r2SCAN on HSE06 geometries gives the point defect N(O) in ferroelectric orthorhombic hafnium dioxide (charge +2, spin 1/2, on the O site with 3 Hf at a mean 2.10 Å, about C1 symmetry, nucleus: Hf with 7 O at 2.03 to 2.42 Å, 3.22 Å from the atom with the most spin) (remark: the electron may be partly the host's own) a Voronoi spin population of the atom of 0.008 electrons. PBEsol on HSE06 geometries gives a nearest-neighbor Fe(i)–Ge(Si) pair in c-elemental silicon (charge +1, spin 3/2, about Cs symmetry, nucleus: Si with 4 Si at 2.36 to 2.42 Å and 1 Fe at 2.71 Å, 2.71 Å from the atom with the most spin, mean of 2 alike) a Voronoi spin population of the atom of 0.012 electrons. r2SCAN on HSE06 geometries gives As on Si's site next to interstitial N in 4H-SiC (P63mc) (4H polytype, charge +1, spin 1/2, on the quasi-cubic site of Si, about C1 symmetry, nucleus: Si with 1 N at 1.72 Å and 3 C at 1.84 to 1.91 Å, 2.52 Å from the atom with the most spin, mean of 2 alike) a Voronoi spin population of the atom of 0.024 electrons. PBEsol on HSE06 geometries gives Tc on Ga's site in InGaZnO4 (P2/m) (Ga and Zn ordered in rows, charge +3, spin 1/2, about Cs symmetry, nucleus: Tc with 5 O at 1.76 to 2.11 Å, part of the defect and with the most spin) a Voronoi spin population of the atom of 0.635 electrons. HSE06 gives Y on Si's site in α-quartz SiO2 (P3221) (charge 0, spin 1/2, about C1 symmetry, nucleus: Si with 4 O at 1.60 to 1.67 Å, 1.67 Å from the atom with the most spin) a Voronoi spin population of the atom of -0.003 electrons, an atomic s spin population ρ_s (PAW sphere) of -0.004 electrons, a local p-channel spin population (PAW-sphere projection) of -0.009 electrons and a d contribution to the site's PAW-sphere spin magnetisation of 0.003 electrons. DD-PBE0 on HSE06 geometries gives a nearest-neighbor P(Si)–C(N) pair in beta-trisilicon tetranitride (charge -1, spin 1/2, on the N site with 3 Si at a mean 1.74 Å, about Cs symmetry, nucleus: Si with 4 N at 1.71 to 1.75 Å, 2.91 Å from the atom with the most spin, mean of 2 alike) (remark: this charge is never the stable one) a Voronoi spin population of the atom of 0.009 electrons.